LDA predicts that the PdCsTe (010) surface [C2/m] (film thickness 9.1 Å) (remark: doubtful: it includes the strain energy of another functional's geometry) has a surface energy of 0.70 J/m^2.